When a thin (001)-oriented layer of FeCoNi (approximately 12 Å thick, indexed in the ordered unit cell, with Mo on the outermost Fe sites) is calculated with DFT-PBE, the mean nearest-neighbour distance is 2.448 Å, the vertical distance between the top and bottom atoms is 10.35 Å and the minimum distance d_min from a substitution site to any atom in the rest of the slab is 2.454 Å.
When the scandium phosphate (1 0 0) surface (I-4, No. 82) (film thickness 11.4 Å) is calculated with PBE0, the valence band maximum below the vacuum level is 8.09 eV.
We ran PW91 on the zincblende magnesium selenide (1 1 0) surface (film thickness 10.5 Å) (remark: doubtful: it includes the strain energy of another functional's geometry) and found that its surface energy is 0.45 J/m².
We ran DFT-PBEsol on WTeMo2O12 (Cm, No. 8) and found that its cell volume per atom is 13.8 Å³ per atom.
We ran PW91 on CdPb (P-6m2) and found that its formation enthalpy is 0.06 eV per atom.
When the Ga5AsSb4 (0 1 0) surface (Cm, No. 8) (film thickness 4.3 Å) is calculated with DFT-PBEsol, the mean nearest-neighbour distance is 2.532 Å, the geometric slab thickness excluding atomic radii is 2.921 Å and the min. internuclear distance is 2.404 Å.
When an atomically thin sheet of vanadium diselenide (P-3m1, No. 164) (1L) is calculated with PBE+D3(BJ) (remark: not the ground state), the cleavage energy E_cl is 0.60 J/m².
When Fe on the Ti site in orthorhombic perovskite BTO (site fraction 1/6) is calculated with DFT-HSE06, the calculated largest energy gap near the Fermi level is 1.629 eV, the calculated energy gap between occupied and unoccupied states is 1.629 eV, the total magnetization of the cell is 4 μ_B and the largest local magnetic moment (spin contribution) is 3.478 μ_B. In the lab, BaTiO3 (perovskite) shows a band gap of 3.2 eV (approximate, undoped).
We ran DFT-PBEsol on the PtPdSe4 (0 1 0) surface (P21/c, No. 14) (film thickness 11.8 Å) and found that its mean nearest-neighbour distance is 2.389 Å, its geometric slab thickness excluding atomic radii is 10.69 Å and its min. internuclear distance is 2.369 Å.
When the (10-10) surface of HfN (P63/mmc) (10.8 Å film) is calculated with BLYP, the E_vac − E_F is 3.56 eV. Experimentally, HfN (Fm-3m) has a work function of 3.7 eV.
We ran DFT (LDA) on Sb on the Si site (site 2 of 6) in SiGe (P3m1, No. 156) (site fraction 1/18) (remark: doubtful) and found that its total magnetization of the cell is 0.000 μ_B and its largest local magnetic moment (spin contribution) is 0.000 μ_B.
We ran DFT (LDA) on a neutral native Ti interstitial in TiSnSe4 (P-3m1, No. 164) (periodic cell with 24 atoms) and found that its DOS near E_F (about ±0.4 eV) is 0.437 states/eV per atom.
When Mg4CdO5 (Immm, No. 71) is calculated with DFT (LDA), the formation enthalpy is -2.70 eV per atom.
We ran DFT-PBEsol on the SiSn (0001) surface (P-6m2, No. 187) (film thickness: 20.9 Å, termination: H) and found that its electron affinity χ is 4.12 eV.
When Lu6AlGaO12 (R-3, No. 148) is calculated with DFT-PBEsol, the directionally averaged hole effective mass (harmonic mean) is 1.931 m₀, the G_Hill is 73.04 GPa, the VRH-averaged elastic modulus E is 191.7 GPa, the elastic stiffness coefficient c11 is 290.3 GPa, the elastic stiffness coefficient c12 is 107.8 GPa and the elastic stiffness coefficient c13 is 129.2 GPa.
When Ti2SnN3Br (P4/mmm, No. 123) is calculated with DFT-PBEsol, the B_0 is 168 GPa.